Computed values

Formula; Space group; System; Method; Remark; Result
Zr₃Nb₂N₅; C2/m; -; PBEsol; -; "density of states within about 0.2 eV of the Fermi energy 0.346 states/eV per atom; arithmetic mean of the Voigt and Reuss shear moduli 159.0 GPa; Hill-averaged Young's modulus 402.6 GPa; polycrystalline Poisson's ratio ν (Hill average) 0.266; vL (polycrystal) 7.993 km/s; transverse wave speed cT in a polycrystalline solid 4.513 km/s"
Ca₅PdAg₄(101); P4/mmm; 14.1 Å thick layer; optB88-vdW; -; density of states within about 0.2 eV of the Fermi energy 0.582 states/eV per atom
PtAu₄Ag(010); Cmc2₁; 22.1 Å thick layer; r2SCAN; -; density of states within about 0.2 eV of the Fermi energy 0.336 states/eV per atom
Mn₃Co; -; (0001) slab, ~8 Å thick; v2-sregTM; -; density of states within about 0.2 eV of the Fermi energy 1.323 states/eV per atom
Pd₃Ag₈(100); C2/m; 8.6 Å thick layer; mBEEF; -; density of states within about 0.2 eV of the Fermi energy 0.245 states/eV per atom
MoP₂; Cmc2₁; -; LDA; -; density of states within about 0.2 eV of the Fermi energy 0.171 states/eV per atom
TaPtSe₅; Cmcm; 2D slab, number of layers: 2; r2SCAN; -; density of states within about 0.2 eV of the Fermi energy 0.213 states/eV per atom
V₂CGe MAX phase(112̄0); -; 7.4 Å thick layer; HSEsol; -; density of states within about 0.2 eV of the Fermi energy 0.427 states/eV per atom
ScIrCoGa(110); F4̄3m; 6.4 Å thick layer; HSE06; doubtful: the cells may be in different spin or electronic states, so their differences needn't come from the stated change; density of states within about 0.2 eV of the Fermi energy 0.440 states/eV per atom
NiCuAl2; R3m; (11-20) surface, 4.1 Å film; HSE06; -; density of states within about 0.2 eV of the Fermi energy 0.367 states/eV per atom
Sr₂Ag; -; (101) slab, approx. thickness 10 Å, Ba instead of the outermost Sr; optB88-vdW; -; density of states within about 0.2 eV of the Fermi energy 0.942 states/eV per atom
U₂Ni₂Sn(100); P4/mbm; 6.7 Å thick layer; PBEsol; -; "density of states within about 0.2 eV of the Fermi energy 2.112 states/eV per atom; spin polarization ratio near the Fermi energy 42.78 %; maximum local spin moment 1.121 μB"
Ag₅Se₂S(100); Imm2; 6.6 Å thick layer; HSE06; -; density of states within about 0.2 eV of the Fermi energy 0.249 states/eV per atom
Sc₃Zn₂Ga(110); P4/mmm; 4.7 Å thick layer; vdW-DF3-opt1; -; density of states within about 0.2 eV of the Fermi energy 1.373 states/eV per atom
Fe₂Ni₃Cu(110); P4/mmm; 5.3 Å thick layer; r2SCAN; -; "density of states within about 0.2 eV of the Fermi energy 0.814 states/eV per atom; maximum local spin moment 3.269 μB"
MgCo₃Al₂; -; (110) slab, ~8 Å thick; PBEsol; -; "density of states within about 0.2 eV of the Fermi energy 1.135 states/eV per atom; spin polarization ratio near the Fermi energy -61.10 %; maximum local spin moment 0.863 μB"
MnFe₂Al₃; -; (101) slab, film thickness ~8 Å, {310}-oriented with respect to the parent cubic axes; r2SCAN; doubtful; "density of states within about 0.2 eV of the Fermi energy 0.497 states/eV per atom; spin polarization ratio near the Fermi energy -8.41 %; maximum local spin moment 3.483 μB"
Mg6AuGa; I4/mmm; (100) surface, 4.9 Å film; r2SCAN; doubtful; density of states within about 0.2 eV of the Fermi energy 0.345 states/eV per atom
Ti₄O₅; I4/m; -; r2SCAN; -; density of states within about 0.2 eV of the Fermi energy 0.429 states/eV per atom
SrCu3; R-3m; (11-20) surface, 4.2 Å film; PBEsol; -; density of states within about 0.2 eV of the Fermi energy 0.408 states/eV per atom
orthorhombic NiGe; Pnma; -; optB86b-vdW; -; density of states within about 0.2 eV of the Fermi energy 0.292 states/eV per atom
Au6Zn8Ga; R-3; (10-11) surface, 11.9 Å film; LDA; doubtful: the cells may differ in a second way, such as a distortion that only some of them made, so their differences needn't come from the stated change; density of states within about 0.2 eV of the Fermi energy 0.284 states/eV per atom
Hf₄NbN₅(001); I4/m; 9.0 Å thick layer; r2SCAN; -; density of states within about 0.2 eV of the Fermi energy 0.354 states/eV per atom
WPt5Cu4; P4/mmm; (110) surface, 3.9 Å film; PBEsol; -; density of states within about 0.2 eV of the Fermi energy 1.023 states/eV per atom
Hf₂RuZn(110); P4/mmm; 13.6 Å thick layer; rMS-RPBEl; -; density of states within about 0.2 eV of the Fermi energy 0.500 states/eV per atom
Fe2Co3Ni2; R3m; (11-20) surface, 3.7 Å film; r2SCAN; -; "density of states within about 0.2 eV of the Fermi energy 0.720 states/eV per atom; spin polarization ratio near the Fermi energy -56.11 %; maximum local spin moment 3.214 μB"
CoNi₂(110); C2/c; 10.6 Å thick layer; HSE06; -; "density of states within about 0.2 eV of the Fermi energy 0.213 states/eV per atom; spin polarization ratio near the Fermi energy -12.20 %; maximum local spin moment 2.167 μB"
MoSi2-type Ti2Pd; I4/mmm; -; TM; -; "density of states within about 0.2 eV of the Fermi energy 0.635 states/eV per atom; ⟨vF⟩ 4.176 10⁵ m/s"
TaRhCoZn; I-4m2; -; r2SCAN; -; "density of states within about 0.2 eV of the Fermi energy 0.337 states/eV per atom; ⟨vF⟩ 5.562 10⁵ m/s"
InAu₂Sb(112̄0); R3̄m; 10.4 Å thick layer; optB88-vdW; -; density of states within about 0.2 eV of the Fermi energy 0.541 states/eV per atom
Y₂Cu₂O₅(100); C2/m; 22.9 Å thick layer; HSE06; -; density of states within about 0.2 eV of the Fermi energy 0.201 states/eV per atom
PdSbF6; Fm-3m; (001) surface, 4.2 Å film; MGGAC; -; density of states within about 0.2 eV of the Fermi energy 0.419 states/eV per atom